{"compound": "amorphous Ga-Zn oxide (Ga:Zn = 1:1)", "system": "Ga atom (bonded to 4 O at 1.79 to 1.87 Å), defect-free, quenched sample 8", "method": "r2SCAN", "remark": "such values missed their lab check; a learned potential made the glass", "C_Q (e²qQ/h) of ⁷¹Ga [MHz]": 14.6, "EFG asymmetry parameter η": 0.48}